Computed values

Ag4MgNi2Pd2 (Immm); DFT (PBEsol); energy of formation -0.04 eV/atom
Ag3Cl4Li(100) slab (I-42m), d_slab = 5.8 Å; HSE06 hybrid DFT; ionization energy 8.04 eV